otherwise H-covered 3C-SiC(001)-2×1, reaction SiH2Cl* + H* → SiH2* + HCl(g) (elimination from an adsorbed fragment; the group's Cl leaves with the other site's H, and its Si atom bonds to that site) at the two atoms of one dimer (Si-SiH2Cl and Si-H), 1.52 nm² cell by transition-state theory on RPBE//r²SCAN+rVV10 (remark: not checked against measurements; a higher saddle may lie on the way; other bonds change too) -> log₁₀ of the first-order rate constant for barrier crossing at 1100 °C, in s⁻¹ 4.7, log₁₀ of the first-order rate constant for barrier crossing at 1350 °C, in s⁻¹ 6.2, log₁₀ of the first-order rate constant for barrier crossing at 1600 °C, in s⁻¹ 7.2
Ge(110), with one H on each top Ge atom, etch step (*Ge)(*GeH)2GeI + I(g) → (*GeH)2GeI2 + *Ge• (I• breaking the Ge-Ge back bond), 1.36 nm² cell by transition-state theory on RPBE//r²SCAN+rVV10 (remark: r2SCAN+rVV10 missed its lab check on barriers; semilocal DFT tends to lower or remove radicals' barriers) -> log10 k_ads→TS (s⁻¹) at 25 °C, adsorbed state as reactant 5.0, log10 k_ads→TS (s⁻¹) at 250 °C, adsorbed state as reactant 8.4, log10 k_ads→TS (s⁻¹) at 600 °C, adsorbed state as reactant 10.2
hydroxylated bixbyite In₂O₃(111) with 3.4 bridging OH/nm², reaction OH* + H2O2 → OOH* + H2O (surface group's replacement), cell cross-section 1.78 nm² parallel to the surface by transition-state theory on ωB97M-V//r²SCAN+rVV10 (remark: not checked against measurements; a higher saddle may lie on the way; the barrier may be largely the molecule's release from another site; the products lie above the transition state; the saddle may be that of another motion) -> log10 k_ads→TS (k in s⁻¹) at 100 °C 7.9, log10 k_ads→TS (k in s⁻¹) at 200 °C 9.1, log10 k_ads→TS (k in s⁻¹) at 300 °C 9.8, log10 k_ads→TS (k in s⁻¹) at 400 °C 10.4
hydroxylated α-cristobalite SiO₂(101) with 4.9 single silanols per nm², reaction O-Co(C5H5)* + NH3 → O-Co(NH2)* + CpH (co-reactant's ligand exchange; following O-H* + CoCp2 → O-Co(C5H5)* + CpH; the grafted Co is bonded to one O and one OH of the surface), cell cross-section 1.63 nm² parallel to the surface by transition-state theory on ωB97M-V//r²SCAN+rVV10 (remark: r2SCAN+rVV10 missed its lab check on barriers; a spin crossing wasn't calculated; the products lie above the transition state; the reference surface isn't in its lowest form) -> log10 k_ads→TS (k in s⁻¹) at 100 °C -14.7, log10 k_ads→TS (k in s⁻¹) at 200 °C -9.1, log10 k_ads→TS (k in s⁻¹) at 300 °C -5.6, log10 k_ads→TS (k in s⁻¹) at 400 °C -3.1